Calculated properties

Crystal	Symmetry	Case	Theory	Barrier for electrons from InP by HSE06 at the most stable face [eV]	Barrier for holes from InP by HSE06 at the most stable face [eV]	Limiting barrier from InP by HSE06 [eV]
F4 In1 Li1	Pbcn, No. 60	(010)-oriented surface, against: InP	band alignment (HSE06, as a correction to r2SCAN+rVV10)	0.22	5.05	0.22